DFT results

## tetragonal Sc₃InS₆ (I4₁/amd, no. 141)
r2SCAN results
atomic volume: 23 Å³ per atom

## monoclinic Ag₂CdSiTe₂Se₂ (C2, no. 5)
r2SCAN+rVV10 results
ΔE_f: -0.3 eV atom⁻¹

## orthorhombic CaIrGe₂ (1 0 3) (Immm, no. 71)
r2SCAN results
surface energy: 0.9 J m⁻²

## monoclinic Hf₈C₃N₂ (2 0 1̄) (C2/m, no. 12)
r2SCAN results
surface energy: 1.9 J m⁻²

## Ag4SiSe4 (I-4)
r2SCAN results
electronic dielectric permittivity ε_el (r2SCAN meta-GGA): 8.33

## orthorhombic Cu₂ZnSnSe₂S₂ (Fmm2, no. 42), interstitial C atom (Cᵢ)
r2SCAN, against HSE06's band edges results
defect donor level below the conduction band edge: 0.32 eV
deepest defect energy level (above the VBM or below the CBM, whichever is closer): 0.32 eV

## PdZr15O32 (P1), (131) surface
r2SCAN results
surface energy: 1.3 J m⁻²

## orthorhombic BiCu₂Mg₂₈AlO₃₂ (Cmmm, no. 65)
r2SCANh results
ΔE_f: -2.7 eV atom⁻¹

## trigonal Pt₃Be₂ (0001) (P3̄m1, no. 164)
the study of adsorption in HSE06 (starting from r2SCAN's structures) results
adsorption energy E_ads of H at the HSE06 level: -0.47 eV
CO adsorption energy (HSE06): -1.51 eV
HSE06 adsorption energy difference E_ads(H) − E_ads(CO): 1.04 eV

## tetragonal RePt₈ (4 1 1) (I4/mmm, no. 139)
r2SCAN results
surface energy: 1.9 J m⁻²

## cubic ThRu₃C (1 0 0) (Pm3̄m, no. 221)
r2SCAN+rVV10 results
surface energy: 2.5 J m⁻²

## monoclinic La₁₁Y₁₂SbO₂₄(O₂)₁₂ (Cm, no. 8)
r2SCAN results
atomic volume: 14 Å³ per atom

## monoclinic Ba(BrO₃)₂ (0 0 1) (C2/c, no. 15)
r2SCAN results
remark: about 0.9 eV less on a face of like energy
semilocal EA: 2.78 eV
ionization potential (semilocal DFT): 7.83 eV

## tetragonal Ti₂Mo₃Si₃ (3 2 1) (I4/m, no. 87)
r2SCAN results
surface energy: 2.5 J m⁻²

## monoclinic TiMo₃As₄ (Pm, no. 6)
r2SCAN+rVV10 results
atomic volume: 16 Å³ per atom

## trigonal Ca₇Mg₄PtO₁₂ (P3m1, no. 156)
PBE0 results
density: 4.39 g/cm^3
formation energy with respect to competing phases: 154 meV/atom